Simulation summary

compound & system & theory & remark & ¹⁹⁹Hg isotropic hyperfine parameter a [MHz] & anisotropic ¹⁹⁹Hg hyperfine constant b (A∥ = a + 2b) [MHz] \\
\hline
low quartz (silicon(IV) oxide) & Hg$_\text{Si}$, charge -1, spin 1/2, about C2 symmetry, nucleus: Hg with 4 O at 1.98 to 2.20 Å, part of the defect and with the most spin & r²SCAN on HSE06 geometries & the isotropic part lacks core polarization & 695 & 94.6 \\
rutile tin(IV) oxide & Hg$_\text{Sn}$, charge +1, spin 1/2, about C2h symmetry, nucleus: Hg with 6 O at 2.04 to 2.21 Å, part of the defect, 2.21 Å from the atom with the most spin & PBEsol on HSE06 geometries & the isotropic part lacks core polarization & -403 & 99.3 \\